We ran r²SCAN on NSc(211) [Fm-3m, cubic] (slab thickness: 15.6 Å, surface cell: 1×1 (relaxed), spacing of the cleaved atomic planes: 0.92 Å, termination: Sc/N on each side, site: outermost Sc) (remark: may depend on the slab's thickness) and found that its vertical shift from the bulk lattice site (positive towards the vacuum) is 0.45 Å, its lateral atomic relaxation from the bulk-truncated position is 2.03 Å, its Bader effective charge Q is 1.61 e and its closest Sc-N contact is 1.961 Å. When CW(01-12) [P-6m2, hexagonal] (WC-type structure, 16.1 Å slab relaxed in a 1×1 surface cell, cleaved between planes 0.41 Å apart, C-terminated on one side and W-terminated on the other, on the W-terminated face, for the topmost W atom) is calculated with r²SCAN (remark: r2SCAN probably overstates the clean faces' magnetism), the vertical shift from the bulk lattice site (positive towards the vacuum) is -0.15 Å, the lateral atomic relaxation from the bulk-truncated position is 0.03 Å, the Bader effective charge Q is 0.84 e, the closest W-C contact is 2.047 Å and the atomic moment μat is 0.43 μ_B.